MoHCp(CO)3 adsorbed on Mo(110) precovered with 11.4 O per nm², 1.75 nm² cell by rev-vdW-DF2 (remark: a bond is so stretched that an adsorbate may be little more than its pieces; it may split as it lands; the layer has a lower arrangement that the search missed) -> d_min(Mo_ads-Mo_surf) 2.84 Å, nearest-neighbour C_ads–Mo_surf distance 2.05 Å, nearest-neighbour O_ads–Mo_surf distance 2.13 Å, nearest-neighbour H_ads–Mo_surf distance 1.86 Å, longest Mo-C bond length in the adsorbate 2.42 Å, maximum C–C bond distance in the adsorbate 1.44 Å